Computed values

KCuSb2Te4 (R3m) by r²SCANh -> magnetic moment 0.00 μ_B/atom
NaInGeO4 (Pnma) by hybrid DFT (HSE06) -> magnetic moment 0.00 μ_B/atom
Cu2InSbS4 (Cm) by r²SCAN+rVV10 -> magnetic moment 0.00 μ_B/atom
RbSb3Se5 (P21/c) by r²SCAN+rVV10 -> magnetic moment 0.00 μ_B/atom
LaN (I4mm) by DFT (r2SCAN) -> magnetic moment 0.00 μ_B/atom
HgSiSb2 (I-42d) by DFT (r2SCAN) -> magnetic moment 0.00 μ_B/atom
RbBeP (P63/mmc) by r²SCAN+rVV10 -> magnetic moment 0.00 μ_B/atom
Y4Ga2O9 (P21/c) by DFT (r2SCAN) -> magnetic moment 0.00 μ_B/atom
Hf2TiRhIr2BiSb2 (I-4m2) by DFT (r2SCAN) -> magnetic moment 0.00 μ_B/atom
WTeSe (R3m) by r²SCAN+rVV10 -> magnetic moment 0.00 μ_B/atom
La2NiCu3Si4 (P-4m2) by DFT (r2SCAN) -> magnetic moment 0.00 μ_B/atom
AuSbS2 (P21/c) by DFT (r2SCAN) -> magnetic moment 0.00 μ_B/atom